Simulation summary

1. MgSrBaS2I2 (space group I4mm): r2SCAN transverse acoustic velocity v_T in polycrystalline form 2.116 km s⁻¹, θ_D from the mean sound velocity 223.2 K
2. AlY6Sb2 (space group P-62m), (10-10) surface, 14.1 Å slab: HSE06 N(E) within ~0.2 eV of E_F 0.732 states/eV per atom
3. SnMn3C (space group Pm-3m), carbon-site chlorine, 1 in every 7 substituted: HSE06 net μ_spin per cell 65.75 μB, maximum spin magnetic moment on a single atom 3.071 μB
4. ZnCoRhTi (space group F-43m): PBEsol N(E) within ~0.4 eV of E_F 0.323 states/eV per atom
5. Ni2PtCo (space group I4/mmm): PET-OMat-S (machine-learned potential) heat of formation -0.06 eV per atom
6. Al4N2PAs (space group P3m1), arsenic-site selenium, 1 in every 4 substituted: OFR2 N(E) within ~0.4 eV of E_F 0.127 states/eV per atom
7. Zn2PdTa (space group P4/mmm), neutral antisite palladium on the tantalum sublattice, 32-atom host supercell: OFR2 N(E) within ~0.4 eV of E_F 0.478 states/eV per atom
8. Cd2GeAs4 (space group Pnma), Sb substituting for Ge, 1 in 4: HSE06 (remark: doubtful: it includes the strain energy of another functional's geometry) ΔE_sub 1.03 eV
9. ZnAgCr4Te4Se4 (space group Imm2): PET-OMat-S (machine-learned potential) incompressibility 58 GPa
10. Pt2Au2Cu3 (space group P-1), (010) surface, 10.7 Å film: r2SCAN γ_surf 1.38 J m⁻²
11. Ag2RhSr4 (space group C2/m), (110) surface, 4.4 Å slab: HSE12 (remark: doubtful) work function φ 2.29 eV
12. PdRh2La2 (space group P4/mbm), (100) surface, 11.0 Å slab: r2SCAN work function φ 3.05 eV
13. Hf4C3 (space group R-3m), (11-20) surface, 6.5 Å slab: LDA N(E) within ~0.2 eV of E_F 0.575 states/eV per atom
14. V5Mo7 (space group C2/m), (100) surface, 6.5 Å film: HSE12s (remark: doubtful: it includes the strain energy of another functional's geometry) γ_surf 3.37 J m⁻²
15. zircon (ZrSiO4), silicon-site ruthenium, 1 in every 8 substituted: r2SCAN (remark: doubtful) maximum spin magnetic moment on a single atom 1.057 μB
16. YInSe3 (space group R3m): r2SCAN+D3(BJ) m_e* 0.19 m_0
17. SnGe4Si (space group I-4m2), (100) surface, 6.1 Å film, hydrogen-capped: PBEsol theoretical bandgap 0.99 eV
18. AgLi2PSe4 (space group I-42m): PBEsol volume per atom 22.6 Å³/atom
19. ScAgSe2 (space group P-3m1), (10-10) surface, 16.7 Å film: MVS VBM depth below vacuum 5.88 eV
20. Ag5Cu4 (space group P31m), (10-10) surface, 4.1 Å film: MEAM (force field) γ_surf 0.98 J m⁻²
21. Pd6La2P (space group R-3m): r2SCAN+SOC volume per atom 18.5 Å³/atom
22. LaHS2 (space group P21/m): GAM volume per atom 23.2 Å³/atom
23. Co2PtPd (space group P4/nmm): EAM (force field) (remark: without LO-TO splitting) highest phonon wavenumber at q = 0 (without LO–TO splitting) 276 cm⁻¹
24. AlCrTi4N2 (space group P-6m2): HSE06 net magnetic moment μ 0.42 μB/atom
25. Sn2Al3PtCa3 (space group P-62m), (10-10) surface, 6.3 Å slab: HISS+SOC (remark: doubtful) N(E) within ~0.2 eV of E_F 0.555 states/eV per atom
26. NbO-type WN, (110) surface, 6.7 Å slab: HSE06 (remark: doubtful: it includes the strain energy of another functional's geometry) γ_surf 3.72 J m⁻²
27. ZnCd3S4 (space group Pm), neutral interstitial sulfur, 32-atom host supercell: DD-r2SCANH theoretical maximum bandgap in the neighbourhood of the Fermi energy 2.200 eV, theoretical E_LUMO − E_HOMO 2.200 eV
28. Al3CuFe2, (110) film, t ≈ 8 Å, outermost Cu atoms replaced with Mn: HSE06 net magnetic moment μ 1.11 μB/atom
29. AcOBr (space group P4/nmm), (100) surface, 4.3 Å slab: PBEsol γ_surf 0.50 J m⁻²
30. Pb3O4 (space group Pbam), lead-site lithium (site 1 of 2), 1 in every 12 substituted: HSE06 (remark: doubtful: it includes the strain energy of another functional's geometry) ΔE_sub 3.46 eV
31. GaAl3Fe6Re6 (space group Fmm2): PBEsol heat of formation 0.03 eV per atom
32. InTl4Br5 (space group I4/m), (100) surface, 5.2 Å slab: HSE06 E_vac − E_CBM 2.51 eV